{"formula": "LaPt4Sn12", "sg": "Im-3", "xc": "DFT (r2SCAN)", "color coordinate L*": 81, "a* value": -3, "b*": -2, "chroma (C*ab)": 4}
{"formula": "Ba2Mg9Sr", "sg": "R-3m", "xc": "DFT (r2SCAN)", "color coordinate L*": 84, "a* value": 2, "b*": -1, "chroma (C*ab)": 2}
{"formula": "Au2Pd3Ta", "sg": "Cmmm", "xc": "DFT (r2SCAN)", "color coordinate L*": 79, "a* value": 4, "b*": -4, "chroma (C*ab)": 5}
{"formula": "AlInTi6", "sg": "P-6m2", "xc": "DFT (r2SCAN)", "color coordinate L*": 79, "a* value": 2, "b*": 1, "chroma (C*ab)": 2}
{"formula": "Au10BiZn2", "sg": "Fmmm", "xc": "DFT (r2SCAN)", "color coordinate L*": 81, "a* value": 2, "b*": 3, "chroma (C*ab)": 4}
{"formula": "AuPt2Y2", "sg": "P4/mbm", "xc": "DFT (r2SCAN)", "color coordinate L*": 74, "a* value": 1, "b*": -1, "chroma (C*ab)": 2}
{"formula": "Ti3GeC", "sg": "Cmcm", "xc": "DFT (r2SCAN)", "color coordinate L*": 73, "a* value": 0.00, "b*": -1, "chroma (C*ab)": 1}
{"formula": "Y2TaC2", "sg": "C2/c", "xc": "DFT (r2SCAN)", "color coordinate L*": 65, "a* value": 2, "b*": 0.00, "chroma (C*ab)": 3}
{"formula": "BaCaCuGe3", "sg": "Fmmm", "xc": "DFT (r2SCAN)", "color coordinate L*": 72, "a* value": -1, "b*": -1, "chroma (C*ab)": 1}
{"formula": "La3O6Sn", "sg": "Cmc2_1", "xc": "DFT (r2SCAN)", "color coordinate L*": 39, "a* value": 3, "b*": -6, "chroma (C*ab)": 7}
{"formula": "YAl2", "sg": "P63/mmc", "xc": "DFT (r2SCAN)", "color coordinate L*": 82, "a* value": -2, "b*": 3, "chroma (C*ab)": 3}
{"formula": "Fe5IrSi2", "sg": "P-4m2", "xc": "DFT (r2SCAN)", "color coordinate L*": 80, "a* value": -2, "b*": 3, "chroma (C*ab)": 4}
{"formula": "Ag12Al3In", "sg": "P4/mmm", "xc": "DFT (r2SCAN)", "color coordinate L*": 91, "a* value": -1, "b*": 10, "chroma (C*ab)": 10}
{"formula": "Al2HgLi8", "sg": "R-3m", "xc": "DFT (r2SCAN)", "color coordinate L*": 88, "a* value": -2, "b*": 47, "chroma (C*ab)": 47}
{"formula": "WPd9Cu2", "sg": "P4/mmm", "xc": "DFT (r2SCAN)", "color coordinate L*": 84, "a* value": 2, "b*": 3, "chroma (C*ab)": 3}
{"formula": "CoFe4Nb", "sg": "F-43m", "xc": "DFT (r2SCAN)", "color coordinate L*": 82, "a* value": 0.00, "b*": 8, "chroma (C*ab)": 8}
{"formula": "Cu4HfSi2", "sg": "P4_2/mnm", "xc": "DFT (r2SCAN)", "color coordinate L*": 74, "a* value": 1, "b*": 1, "chroma (C*ab)": 1}
{"formula": "BiIn2Y", "sg": "P4/mmm", "xc": "r²SCAN+rVV10", "color coordinate L*": 86, "a* value": 0.00, "b*": 3, "chroma (C*ab)": 3}
{"formula": "Al10La2Pd", "sg": "I4/mmm", "xc": "DFT (r2SCAN)", "color coordinate L*": 82, "a* value": 1, "b*": 1, "chroma (C*ab)": 2}
{"formula": "AuGeLa4O", "sg": "Cmcm", "xc": "DFT (r2SCAN)", "color coordinate L*": 73, "a* value": 4, "b*": 1, "chroma (C*ab)": 4}
{"formula": "Hf2ScSn", "sg": "Cmcm", "xc": "DFT (r2SCAN)", "color coordinate L*": 78, "a* value": 0.00, "b*": 6, "chroma (C*ab)": 6}
{"formula": "CaCuGe2Ir", "sg": "I-4m2", "xc": "DFT (r2SCAN)", "color coordinate L*": 68, "a* value": 18, "b*": 7, "chroma (C*ab)": 19}
{"formula": "Ca3Cu6Ga2", "sg": "Im-3m", "xc": "DFT (r2SCAN)", "color coordinate L*": 80, "a* value": 1, "b*": 9, "chroma (C*ab)": 9}
{"formula": "Y6Ge2AsSe3", "sg": "C2/m", "xc": "r²SCAN+rVV10", "color coordinate L*": 64, "a* value": 2, "b*": 1, "chroma (C*ab)": 2}